Computed values

[r2SCAN+U] monoclinic NaO4V2 (C2/m), element: Na: computed E_g of the Na-free host = 0.47 eV